Computed values

Compound; Symmetry; Case; Method; Remark; Result
reaction H2* → 2 H* on Al-terminated θ-CuAl2(001) precovered with 4.8 N(CH3)2 per nm²; -; periodic surface cell of 1.46 square nanometres; harmonic transition-state theory on rev-vdW-DF2; "this method missed its lab check on clean surfaces' barriers; the surface itself rearranges; the search may have missed a lower arrangement of the layer"; "lg(k_fwd/s⁻¹) at 200 °C 1.4; lg(k_fwd/s⁻¹) at 300 °C 2.8; lg(k_fwd/s⁻¹) at 400 °C 3.9; log10 k_b (s⁻¹ per site, unit coverages) at 300 °C 5.8; log10 of the probability of reaction per impinging gas molecule at 300 °C, provided the layer does not block it -9.1"
ordered Mg0.25Zn0.75Se; P-43m, no. 215; C at the Zn position, ordered compound, μ_i set to the pure elements; HSE06; not checked against measurements; defect formation energy of the -3 charge state for E_F at the valence band edge 14.11 eV